Relaxed structures from a DFT study of As on Al's site near the interface of Al2O3 on cation-terminated In0.5Ga0.5As(001)

They can include metastable forms and reference structures, such as a clean host or a free molecule. Learned potentials proposed many of the starting structures, and made any amorphous part.

A periodic cell (Al57As49Ga28H2In28O98), relaxed in r2SCAN:
262
Lattice="11.849 0 0 0 11.7451 0 0.4268 0.5867 31.418" pbc="T T T"
In 6.545 5.637 0.017
In 0.5 0.104 0.075
Ga 9.111 3.133 0.098
O 7.898 10.587 0.139
Ga 2.684 3.319 0.253
In 11.445 6.606 0.277
In 6.155 0.058 0.462
Ga 2.941 9.162 0.863
Ga 8.997 9.273 0.863
As 4.4 4.759 1.52
As 7.663 1.818 1.661
As 10.269 4.716 1.665
As 1.7 1.678 1.837
As 1.563 7.474 1.838
As 7.546 7.476 1.755
As 10.568 10.787 1.891
As 4.44 10.639 2.013
In 0.065 3.232 3.129
In 5.941 3.285 3.081
Ga 9.039 0.379 3.23
Ga 3.121 6.096 3.2
Ga 8.9 6.086 3.25
In 6.018 8.978 3.295
In 0.102 9.127 3.327
Ga 3.025 0.361 3.405
As 1.701 4.654 4.644
As 7.649 10.563 4.634
As 4.475 1.821 4.724
As 10.321 1.861 4.721
As 7.532 4.651 4.701
As 4.347 7.614 4.741
As 10.308 7.591 4.682
As 1.698 10.569 4.803
In 6.049 0.273 6.142
In 0.107 6.149 6.127
Ga 8.971 9.098 6.141
In 11.9 0.336 6.174
Ga 3.051 3.24 6.168
Ga 8.934 3.255 6.192
In 5.991 6.163 6.182
Ga 3.04 9.106 6.239
As 1.676 1.786 7.641
As 4.391 4.704 7.649
As 10.329 4.718 7.629
As 7.592 7.663 7.631
As 4.423 10.594 7.646
As 10.31 10.578 7.622
As 7.598 1.762 7.652
As 1.656 7.631 7.651
Ga 3.035 0.31 9.102
Ga 8.962 0.296 9.107
In 6 3.246 9.114
In 11.911 3.241 9.116
Ga 3.03 6.17 9.098
Ga 8.976 6.2 9.088
In 5.999 9.125 9.124
In 11.897 9.115 9.101
As 4.394 1.785 10.573
As 10.323 1.756 10.586
As 1.645 4.747 10.568
As 7.609 4.743 10.562
As 4.398 7.622 10.563
As 10.324 7.644 10.594
As 1.636 10.597 10.561
As 7.594 10.595 10.589
Ga 3.013 3.274 11.992
Ga 8.977 3.274 12.022
Ga 2.983 9.077 11.971
Ga 8.943 9.108 12.043
In 11.895 0.288 12.097
In 6.032 0.368 12.053
In 6.036 6.216 12.066
In 11.928 6.196 12.097
As 4.375 10.548 13.35
As 1.631 1.87 13.472
As 7.612 1.878 13.525
As 4.391 4.733 13.463
As 10.338 4.698 13.545
As 10.261 10.548 13.544
As 1.658 7.691 13.573
As 7.632 7.658 13.582
Ga 3.008 0.28 14.721
In 5.962 9.205 14.905
Ga 8.943 0.363 14.973
In 5.969 3.336 14.994
Ga 3.057 6.166 14.958
In 11.928 3.286 15.095
Ga 8.995 6.127 15.057
In 11.765 9.02 15.074
As 4.437 1.597 16.225
As 1.531 10.76 16.197
As 4.506 7.634 16.406
As 7.414 10.788 16.381
As 10.356 1.705 16.496
As 1.764 4.754 16.502
As 7.611 4.681 16.57
As 10.329 7.462 16.68
Ga 2.843 9.107 17.347
Ga 3.014 2.919 17.629
Ga 8.945 9.324 17.573
In 6.455 6.648 17.882
In 0.252 0.448 18.046
Ga 8.909 2.973 18.01
In 6.097 0.73 18.087
O 1.553 7.972 18.129
In 0.433 6.196 18.298
O 9.809 10.635 18.458
O 1.616 2.071 18.563
O 7.489 8.384 18.615
O 7.866 1.642 18.906
O 4.376 3.2 18.941
H 9.675 3.86 19.028
O 2.728 10.087 19.024
O 3.429 5.929 19.478
O 4.603 0.486 19.646
Al 1.446 8.95 19.571
O 0.764 4.582 19.728
Al 4.635 4.745 19.75
O 6.107 5.791 19.783
O 5.226 9.398 19.926
O 11.687 9.342 19.966
As 6.964 9.464 19.991
Al 1.18 2.909 20.053
Al 10.416 10.657 20.083
O 11.864 11.793 20.064
Al 3.961 10.645 20.162
O 11.771 6.893 20.422
Al 4.429 2.149 20.587
Al 8.058 1.465 20.73
O 11.497 2.513 20.84
O 6.308 2.172 20.915
O 2.33 8.26 20.928
Al 3.137 6.737 20.951
O 9.627 0.476 21.083
O 2.649 2.865 21.064
Al 0.476 5.459 21.214
O 9.562 9.442 21.165
O 7.16 8.136 21.261
Al 11.054 8.301 21.303
O 4.795 3.985 21.365
Al 6.171 6.628 21.373
O 8.597 3.078 21.516
Al 11.493 0.858 21.663
O 3.138 10.586 21.795
Al 6.749 3.655 21.926
O 2.142 5.604 21.948
O 7.39 11.927 21.93
Al 10.325 3.272 21.964
O 4.547 6.844 21.999
O 4.332 1.125 22.178
O 10.989 4.895 22.243
O 1.292 0.931 22.441
Al 3.109 4.041 22.412
O 6.954 5.404 22.376
Al 8.563 8.529 22.443
O 9.953 7.387 22.461
Al 2.165 9.18 22.456
Al 6.018 1.058 22.626
O 0.359 8.957 22.568
Al 9.03 11.506 22.776
Al 2.885 12.048 22.858
O 10.907 11.385 22.98
O 11.043 2.291 23.264
O 6.545 2.667 23.377
Al 10.317 6.026 23.497
O 1.652 3.727 23.608
O 2.922 8.069 23.631
O 8.643 9.937 23.59
O 4.193 4.705 23.698
Al 1.098 2.049 23.827
Al 3.851 6.524 23.799
O 7.678 7.677 23.813
Al 11.843 10.186 23.809
O 8.884 1.139 23.96
Al 7.286 5.992 24.057
O 1.828 10.313 24.059
O 8.981 5.173 24.244
O 2.851 1.252 24.389
O 11.797 6.341 24.444
O 6.213 12.175 24.39
Al 7.375 1.748 24.611
Al 1.227 5.09 24.724
O 5.353 6.801 24.689
Al 10.351 1.673 24.921
Al 8.247 8.932 25.055
Al 2.45 8.961 25.086
Al 5.081 4.577 25.233
O 2.675 5.925 25.245
O 11.061 9.547 25.244
O 12.13 1.444 25.257
O 6.833 4.761 25.251
O 6.415 9.53 25.363
O 9.529 7.551 25.541
Al 8.571 4.132 25.71
Al 11.452 7.754 25.701
O 10.278 3.352 25.791
Al 3.741 1.422 25.908
Al 5.452 8.143 25.859
Al 6.129 11.197 25.871
O 4.68 2.978 25.98
O 7.877 2.504 26.067
O 1.293 8.302 26.21
O 3.782 8.731 26.2
O 9.791 0.49 26.29
O 1.081 4.285 26.309
O 4.62 11.765 26.564
O 8.633 9.691 26.667
Al 10.329 10.496 26.7
Al 0.783 1.034 26.86
O 4.575 5.332 26.883
Al 2.663 5.089 27.016
Al 9.418 6.641 27.047
O 2.439 1.468 27.144
Al 11.463 3.654 27.096
O 11.182 6.555 27.055
O 6.605 7.457 27.065
O 12.14 11.16 27.07
O 6.993 12.036 27.216
O 8.754 5.036 27.253
Al 8.499 1.271 27.382
Al 2.644 8.079 27.589
Al 4.9 3.643 27.744
O 11.59 2.059 27.884
O 1.958 6.437 27.978
Al 7.66 8.831 28.011
Al 5.633 6.319 28.112
O 3.148 3.797 28.213
O 10.85 9.445 28.216
O 4.201 7.539 28.405
O 6.076 9.7 28.415
Al 5.451 12.079 28.364
O 4.956 2.073 28.484
O 8.819 2.662 28.543
O 6.299 4.605 28.478
Al 12.149 6.198 28.454
O 8.895 7.46 28.451
Al 0.4 10.396 28.626
Al 8.044 4.218 28.723
O 11.786 4.486 28.691
O 1.998 9.506 28.688
Al 3.123 1.941 28.775
O 9.273 12.048 28.839
Al 10.608 1.391 29.245
O 3.745 11.888 29.163
Al 5.225 8.554 29.421
Al 10.012 8.467 29.458
O 8.455 9.495 29.504
O 6.225 7.108 29.732
O 11.465 7.181 29.68
O 11.793 11.755 29.729
Al 3.055 10.456 29.768
Al 8.108 11.151 29.797
O 6.545 12.003 29.841
O 1.754 2.126 29.929
Al 0.667 3.529 30.029
O 8.351 4.753 30.436
O 10.919 2.67 30.576
O 4.213 9.364 30.587
H 4.151 3.253 30.704
O 1.512 4.653 31.072
O 10.466 8.803 31.182
O 2.162 10.76 31.251

A periodic cell (Al57As49Ga28H2In28O98, charge -1, net moment 1 μB), relaxed in r2SCAN:
262
Lattice="11.849 0 0 0 11.7451 0 0.4268 0.5867 31.418" pbc="T T T"
In 0.478 0.104 0.058
Ga 9.155 3.123 0.084
O 7.914 10.59 0.127
Ga 2.683 3.392 0.324
In 11.415 6.6 0.297
In 6.168 0.055 0.453
Ga 2.931 9.157 0.872
Ga 8.98 9.263 0.903
As 7.639 1.856 1.648
As 4.297 4.901 1.559
As 10.239 4.723 1.691
As 1.666 1.689 1.833
As 7.48 7.529 1.771
As 1.509 7.509 1.865
As 10.542 10.816 1.894
As 4.427 10.656 2.009
In 5.879 3.369 3.006
In 0.046 3.247 3.142
Ga 8.992 0.4 3.226
Ga 8.844 6.138 3.24
Ga 3.01 6.098 3.26
In 6.008 9.017 3.328
In 0.066 9.169 3.338
Ga 3.004 0.386 3.395
As 4.458 1.866 4.702
As 10.288 1.873 4.724
As 1.625 4.663 4.721
As 7.496 4.666 4.687
As 4.304 7.641 4.75
As 10.277 7.619 4.696
As 7.619 10.606 4.679
As 1.687 10.591 4.814
In 6.011 0.325 6.147
In 11.878 0.355 6.168
Ga 3.03 3.249 6.176
Ga 8.899 3.273 6.183
In 5.959 6.182 6.164
In 11.896 6.178 6.164
Ga 8.944 9.121 6.152
Ga 3.025 9.123 6.251
As 7.567 7.667 7.637
As 10.299 10.594 7.634
As 1.659 1.79 7.654
As 7.578 1.783 7.67
As 4.377 4.717 7.658
As 10.285 4.728 7.652
As 1.637 7.645 7.67
As 4.406 10.618 7.66
Ga 3.016 0.317 9.113
Ga 8.949 0.309 9.109
In 5.984 3.265 9.125
In 11.895 3.255 9.111
Ga 3.019 6.18 9.102
Ga 8.942 6.208 9.1
In 5.983 9.136 9.123
In 11.887 9.133 9.111
As 4.385 1.786 10.583
As 10.318 1.764 10.596
As 1.64 4.747 10.575
As 7.592 4.75 10.589
As 4.387 7.633 10.578
As 10.316 7.649 10.596
As 1.628 10.604 10.586
As 7.594 10.59 10.596
In 6.022 0.354 12.047
Ga 3.005 3.268 11.998
Ga 8.971 3.279 12.024
Ga 2.976 9.084 11.99
In 11.887 0.296 12.108
In 6.023 6.224 12.079
In 11.933 6.211 12.09
Ga 8.95 9.107 12.05
As 4.378 10.54 13.377
As 1.633 1.862 13.493
As 7.613 1.859 13.514
As 4.383 4.725 13.47
As 10.353 4.703 13.538
As 1.645 7.7 13.595
As 7.641 7.654 13.591
As 10.271 10.54 13.563
Ga 3.018 0.282 14.748
In 5.984 9.198 14.921
Ga 8.936 0.347 14.967
In 5.949 3.284 14.972
Ga 9.031 6.137 15.048
Ga 3.044 6.159 14.951
In 11.937 3.301 15.096
In 11.77 9.033 15.126
As 4.445 1.577 16.259
As 1.586 10.733 16.255
As 4.559 7.568 16.399
As 7.4 10.811 16.4
As 10.378 1.681 16.47
As 7.686 4.573 16.497
As 1.754 4.775 16.511
As 10.295 7.488 16.728
Ga 2.924 9.06 17.36
Ga 3.015 2.934 17.622
Ga 8.903 9.379 17.639
In 6.545 6.474 17.804
In 0.26 0.459 18.04
Ga 8.932 2.897 18.005
In 6.067 0.666 18.175
O 1.588 7.996 18.155
In 0.426 6.237 18.304
O 1.595 2.108 18.544
O 9.873 10.654 18.454
O 7.401 8.391 18.573
O 7.877 1.585 18.908
O 4.359 3.283 18.911
H 9.659 3.806 19.031
O 2.957 9.984 19.079
O 4.363 0.72 19.548
O 3.467 5.987 19.491
Al 1.536 8.975 19.6
O 0.773 4.609 19.725
Al 4.644 4.776 19.745
O 6.182 5.702 19.789
As 6.073 8.655 19.758
Al 1.177 2.932 20.043
O 11.778 9.382 20.009
O 5.752 10.341 19.956
Al 10.459 10.667 20.088
O 11.901 11.824 20.063
Al 3.999 10.878 20.2
O 11.766 6.906 20.419
Al 4.396 2.23 20.582
Al 8.08 1.439 20.723
O 11.502 2.533 20.838
O 6.305 2.163 20.89
Al 3.141 6.722 20.989
O 2.354 8.246 20.97
O 9.662 0.472 21.077
O 2.633 2.887 21.073
O 9.577 9.436 21.112
Al 0.466 5.471 21.214
O 7.053 8.091 21.23
Al 11.07 8.318 21.304
O 4.779 3.992 21.362
Al 6.181 6.507 21.419
O 8.61 3.057 21.512
Al 11.509 0.874 21.67
O 3.156 10.589 21.794
Al 6.793 3.605 21.921
O 7.426 11.936 21.919
Al 10.335 3.278 21.971
O 2.13 5.601 21.961
O 4.56 6.798 22.025
O 4.345 1.089 22.14
O 10.984 4.906 22.245
O 1.313 0.93 22.441
Al 3.098 4.048 22.429
O 6.983 5.33 22.409
O 9.937 7.399 22.433
Al 8.528 8.547 22.353
Al 2.18 9.179 22.477
Al 6.03 1.028 22.601
O 0.375 8.939 22.594
Al 9.045 11.495 22.76
Al 2.9 12.046 22.87
O 10.926 11.372 22.976
O 11.061 2.269 23.248
O 6.549 2.63 23.365
Al 10.312 6.059 23.498
O 8.641 9.92 23.547
O 1.652 3.725 23.618
O 2.956 8.071 23.645
O 4.195 4.687 23.714
Al 1.119 2.043 23.831
Al 3.859 6.509 23.837
O 7.678 7.657 23.754
Al 11.855 10.179 23.819
O 8.901 1.124 23.948
Al 7.312 5.975 24.07
O 1.851 10.314 24.061
O 9.002 5.153 24.227
O 2.879 1.265 24.38
O 11.812 6.342 24.432
O 6.224 12.136 24.363
Al 7.382 1.711 24.599
Al 1.233 5.088 24.735
O 5.373 6.774 24.704
Al 10.373 1.637 24.907
Al 8.259 8.904 25.012
Al 2.474 8.963 25.099
O 12.152 1.398 25.24
Al 5.108 4.555 25.239
O 6.861 4.732 25.247
O 11.07 9.524 25.242
O 2.684 5.923 25.253
O 6.424 9.494 25.338
O 9.543 7.509 25.495
Al 8.605 4.094 25.679
Al 11.478 7.741 25.696
O 10.309 3.317 25.758
Al 6.13 11.16 25.846
Al 3.763 1.408 25.909
Al 5.465 8.12 25.877
O 7.899 2.47 26.049
O 4.716 2.951 25.975
O 1.312 8.293 26.206
O 3.8 8.72 26.209
O 1.096 4.27 26.308
O 9.81 12.19 26.258
O 4.623 11.731 26.535
O 8.643 9.649 26.637
Al 10.337 10.461 26.705
Al 0.8 1.003 26.856
O 4.6 5.305 26.888
Al 2.683 5.069 27.034
Al 9.438 6.621 27.024
O 2.455 1.448 27.132
Al 11.475 3.63 27.089
O 11.203 6.557 27.05
O 6.631 7.425 27.053
O 12.156 11.128 27.065
O 8.814 4.998 27.209
O 6.999 12.001 27.18
Al 8.52 1.204 27.344
Al 2.656 8.059 27.602
Al 4.936 3.61 27.745
O 11.608 2.033 27.859
O 1.962 6.418 27.981
Al 7.663 8.798 27.998
Al 5.677 6.286 28.123
O 3.179 3.769 28.207
O 10.85 9.427 28.22
O 6.369 4.551 28.438
O 8.911 7.441 28.423
O 4.216 7.509 28.396
O 6.065 9.67 28.393
Al 5.462 12.029 28.355
O 4.971 2.031 28.468
O 8.932 2.592 28.477
Al 12.15 6.181 28.467
Al 0.397 10.384 28.635
Al 8.131 4.151 28.667
O 11.801 4.463 28.68
O 1.998 9.482 28.69
Al 3.139 1.913 28.772
O 9.28 11.985 28.8
O 3.757 11.851 29.141
Al 10.57 1.405 29.206
Al 5.236 8.517 29.43
Al 10.004 8.444 29.464
O 8.44 9.462 29.492
O 6.247 7.079 29.716
O 11.464 7.17 29.687
O 11.779 11.752 29.712
Al 3.059 10.431 29.77
Al 8.121 11.121 29.795
O 6.561 11.976 29.823
O 1.77 2.104 29.911
Al 0.687 3.507 30.027
O 8.55 4.683 30.3
O 10.95 2.634 30.57
O 4.212 9.336 30.589
H 4.133 3.3 30.761
O 1.497 4.652 31.066
O 10.436 8.791 31.192
O 2.162 10.762 31.241
In 7.044 6.109 31.413

A periodic cell (Al57As49Ga28H2In28O98, charge -1, net moment 1 μB), relaxed in r2SCAN:
262
Lattice="11.849 0 0 0 11.7451 0 0.4268 0.5867 31.418" pbc="T T T"
In 6.642 5.512 0.021
In 0.496 0.074 0.116
Ga 9.134 3.08 0.058
O 7.943 10.614 0.11
Ga 2.686 3.374 0.322
In 11.42 6.593 0.341
In 6.179 0.058 0.432
Ga 2.946 9.16 0.911
Ga 8.986 9.273 0.902
As 4.284 4.912 1.544
As 7.631 1.857 1.65
As 10.219 4.701 1.676
As 1.671 1.701 1.849
As 7.478 7.554 1.773
As 1.512 7.519 1.891
As 10.538 10.82 1.913
As 4.444 10.679 2.012
In 5.876 3.392 3.001
In 0.044 3.268 3.146
Ga 8.995 0.422 3.238
Ga 8.844 6.153 3.233
Ga 3.019 6.108 3.27
In 6.021 9.045 3.342
Ga 3.021 0.406 3.405
In 0.071 9.183 3.364
As 4.466 1.895 4.705
As 10.293 1.899 4.729
As 1.626 4.685 4.723
As 7.495 4.693 4.68
As 10.275 7.634 4.697
As 4.311 7.666 4.748
As 7.626 10.637 4.691
As 1.695 10.62 4.817
In 6.023 0.366 6.159
In 11.89 0.389 6.175
Ga 3.038 3.28 6.181
Ga 8.907 3.312 6.182
In 5.971 6.218 6.168
In 11.905 6.211 6.171
Ga 8.956 9.151 6.157
Ga 3.035 9.154 6.254
As 7.576 7.708 7.637
As 10.309 10.632 7.632
As 1.667 1.83 7.656
As 7.589 1.835 7.669
As 4.385 4.756 7.652
As 10.288 4.77 7.654
As 1.642 7.687 7.669
As 4.411 10.658 7.657
Ga 3.028 0.364 9.119
Ga 8.962 0.36 9.105
In 6.004 3.325 9.129
In 11.906 3.303 9.112
Ga 3.032 6.227 9.098
Ga 8.954 6.26 9.111
In 5.998 9.188 9.12
In 11.899 9.181 9.117
As 4.407 1.842 10.573
As 10.329 1.815 10.588
As 1.65 4.803 10.565
As 7.598 4.816 10.599
As 4.407 7.68 10.563
As 10.317 7.714 10.604
As 1.641 10.652 10.588
As 7.595 10.663 10.584
Ga 3.035 3.336 11.981
Ga 8.986 3.335 12.019
Ga 3.007 9.134 11.979
Ga 8.943 9.191 12.047
In 6.037 0.424 12.061
In 11.896 0.352 12.109
In 6.039 6.306 12.101
In 11.947 6.273 12.084
As 4.398 10.596 13.374
As 1.685 1.906 13.456
As 7.626 1.932 13.522
As 4.392 4.797 13.471
As 10.359 4.768 13.515
As 1.689 7.75 13.572
As 7.622 7.786 13.601
As 10.256 10.625 13.562
Ga 3.044 0.326 14.754
Ga 8.932 0.433 15.009
In 5.956 3.358 14.974
In 12.003 3.365 15.015
Ga 3.088 6.242 14.983
Ga 9.025 6.241 14.99
In 11.805 9.104 15.048
In 5.973 9.324 15.007
As 1.553 10.812 16.247
As 4.487 1.616 16.263
As 10.432 1.814 16.414
As 7.591 4.828 16.439
As 1.776 4.807 16.502
As 4.535 7.679 16.468
As 7.43 10.915 16.497
As 10.356 7.562 16.612
Ga 2.819 9.106 17.385
Ga 3.017 2.956 17.593
Ga 9.063 3.324 17.745
Ga 8.905 9.347 17.658
In 6.642 6.81 17.876
In 12.07 0.532 18.045
In 0.312 6.224 18.221
O 1.538 7.946 18.184
In 6.143 0.898 18.276
O 9.881 10.66 18.469
O 1.625 2.148 18.603
O 7.72 8.329 18.626
O 8.032 2.059 18.689
H 9.919 4.202 18.728
O 4.383 3.235 18.878
O 2.726 10.024 19.087
O 4.278 0.636 19.538
O 3.522 5.8 19.589
Al 1.432 8.901 19.635
Al 4.861 4.734 19.689
O 0.779 4.687 19.758
O 6.19 5.943 19.767
Al 1.219 3.023 20.06
O 11.716 9.416 20.098
Al 10.439 10.694 20.096
O 11.794 11.896 20.081
Al 3.83 10.804 20.212
Al 8.318 1.672 20.389
O 11.692 6.974 20.426
O 5.262 9.819 20.404
Al 4.385 2.168 20.529
As 6.98 9.941 20.494
O 6.618 1.266 20.649
O 11.528 2.587 20.847
O 5.421 3.661 21.023
Al 3.163 6.701 20.97
O 2.329 8.216 20.99
O 9.478 0.486 21.075
O 2.753 3.033 21.109
Al 0.427 5.569 21.216
O 8.658 3.206 21.349
O 9.573 9.602 21.349
Al 6.228 6.745 21.357
O 7.156 8.288 21.409
Al 11.03 8.35 21.383
Al 11.512 0.917 21.697
O 2.971 10.641 21.823
Al 6.951 3.728 21.921
Al 10.369 3.337 21.967
O 2.08 5.659 22.02
O 4.58 6.83 22.007
O 4.412 1.081 22.085
O 7.184 10.948 22.084
O 11.001 4.945 22.288
Al 6.137 0.713 22.368
O 1.328 1.048 22.398
O 6.988 5.464 22.363
O 9.913 7.377 22.477
Al 2.142 9.169 22.513
Al 2.84 4.078 22.556
Al 8.535 8.493 22.581
O 0.349 8.876 22.666
Al 9.107 11.217 22.696
Al 2.921 12.143 22.802
O 10.988 11.338 22.917
O 6.72 2.409 23.039
O 10.98 2.235 23.225
O 4.189 4.64 23.538
Al 10.289 6.053 23.564
O 1.498 3.718 23.678
Al 3.842 6.5 23.743
O 2.949 8.057 23.67
O 8.876 0.903 23.818
O 8.83 9.796 23.779
Al 1.079 2.002 23.876
O 7.652 7.613 23.921
Al 11.834 10.138 23.876
Al 7.266 5.931 24.076
O 1.794 10.258 24.15
O 8.965 5.098 24.212
O 2.839 1.302 24.345
O 6.188 12.073 24.268
Al 7.388 1.595 24.424
O 11.78 6.336 24.503
O 5.314 6.665 24.719
Al 1.163 5.085 24.812
Al 10.287 1.543 24.871
Al 2.453 8.919 25.144
O 12.08 1.298 25.219
Al 5.004 4.619 25.206
O 6.784 4.617 25.153
O 2.712 5.794 25.214
Al 8.258 8.837 25.167
O 11.082 9.489 25.324
O 6.407 9.451 25.375
O 9.549 7.456 25.568
Al 8.563 4.019 25.652
O 10.287 3.259 25.75
Al 11.46 7.719 25.787
Al 6.092 11.139 25.78
Al 3.733 1.409 25.883
O 7.913 2.36 25.864
O 4.618 2.991 25.928
Al 5.45 8.061 25.879
O 3.791 8.64 26.243
O 9.764 12.12 26.227
O 1.315 8.216 26.262
O 1.057 4.229 26.352
O 4.588 11.716 26.463
Al 0.761 0.949 26.843
O 8.628 9.588 26.754
Al 10.312 10.418 26.76
O 4.557 5.299 26.914
O 2.413 1.415 27.099
Al 11.421 3.573 27.111
Al 2.66 5.007 27.063
O 11.187 6.489 27.112
Al 9.422 6.553 27.084
O 6.602 7.373 27.068
O 12.12 11.09 27.124
O 6.963 11.948 27.14
O 8.732 4.953 27.174
Al 8.478 1.158 27.299
Al 2.651 7.999 27.648
Al 4.902 3.588 27.719
O 11.561 1.964 27.857
O 1.949 6.352 28.008
Al 7.635 8.731 28.082
O 3.154 3.713 28.216
Al 5.634 6.262 28.163
O 10.855 9.35 28.25
Al 5.463 11.991 28.328
O 4.949 1.986 28.393
O 8.725 2.554 28.384
O 6.056 9.625 28.444
O 6.3 4.534 28.457
Al 12.141 6.111 28.523
O 8.89 7.372 28.485
O 4.191 7.467 28.471
Al 3.119 1.86 28.746
Al 8.048 4.119 28.657
O 11.761 4.394 28.704
O 2.005 9.431 28.727
Al 0.403 10.303 28.669
O 9.295 11.95 28.772
O 3.754 11.807 29.107
Al 10.651 1.249 29.244
Al 10.002 8.39 29.505
Al 5.224 8.485 29.483
O 8.445 9.424 29.543
O 6.263 7.063 29.733
O 11.461 7.118 29.731
Al 3.068 10.404 29.792
Al 8.126 11.097 29.786
O 11.797 11.653 29.765
O 6.566 11.959 29.797
O 1.747 2.033 29.892
Al 0.67 3.44 30.036
O 8.541 4.638 30.271
O 10.926 2.551 30.551
O 4.215 9.322 30.631
H 4.128 3.264 30.759
O 1.491 4.599 31.045
O 10.456 8.782 31.216
O 2.187 10.76 31.263
